DFT results

Formula; Space group; Method; Shear modulus G [GPa]; Modulus of elasticity in tension [GPa]
AgCaSb; Pnma; r2SCAN meta-GGA; 28; 72
MnCaF6; R-3; r2SCAN meta-GGA; 18; 38
Ru3ZrC; Pm-3m; r2SCAN meta-GGA; 167; 417
CaCuGe; P-6m2; r2SCAN meta-GGA; 31; 80
Na3Sn4S8; C2/m; r2SCAN+rVV10; 27; 68
Al2SiSe; I-42d; r2SCAN meta-GGA; 36; 91
HgAgSc2; Fm-3m; r2SCAN+rVV10; 33; 88
La3Pd6Al2; Im-3m; r2SCAN meta-GGA; 37; 97
Ta2HfTe6; C2/m; r2SCAN+rVV10; 21; 52
Ba2Ni3N2; Aea2; r2SCAN meta-GGA; 26; 71
Cu2Y2Se; R-3m; r2SCAN+D4; 25; 69
ikunolite (Bi4S3); R-3m; r2SCAN+D4; 15; 38
Zn2InGaO5; P63/mmc; r2SCAN meta-GGA; 57; 154
Cu3La; Pnma; r2SCAN meta-GGA; 22; 62
CuCa2LiN2; P42/mnm; r2SCAN+rVV10; 46; 117
BeP2; C2/c; r2SCAN meta-GGA; 78; 183
MgK2O2; Ibam; r2SCAN meta-GGA; 16; 44
PbLi2GeO4; I-42m; r2SCAN meta-GGA; 27; 73
Re12Os17; I-43m; r2SCAN meta-GGA; 68; 193
ScGe2; Cmcm; r2SCAN meta-GGA; 60; 147
Y3CoO6; R-3; r2SCAN meta-GGA; 62; 166
V3TiO8; P1; r2SCAN+U; 62; 166
ScRu4Sn3; Im-3m; r2SCAN meta-GGA; 98; 253
Al4CoFe; P4/mmm; r2SCAN meta-GGA; 110; 263